| compound | symmetry | case | functional | result |
|---|---|---|---|---|
| LaPdGa | Pnma, orthorhombic | - | DFT (r2SCAN) | net spin moment 0.00 μB per atom |
| Na6Ga5As5O3 | R3m, rhombohedral | - | DFT (r2SCAN) | volume per atom 19.1 Å³/atom |
| CoMoCl5 | C2/m | - | r²SCAN+U | volume per atom 24.5 Å³/atom |
| Ni2CoSe3 | P63/mcm, hexagonal | double counting: fixed, kelvin: 600 | PBEsol+DMFT at 600 K with a fixed double counting, paramagnetic | charge gap of the paramagnetic DMFT solution 0.0 eV; DMFT mass renormalization 2.0; Sommerfeld coefficient γ per formula unit from DMFT 25.5 mJ/(mol K²); largest long-lived local moment of the paramagnet along a single axis from dynamical mean-field theory 0.7 Bohr magnetons; max. local √⟨m_z²⟩ (DMFT) 1.57 Bohr magnetons |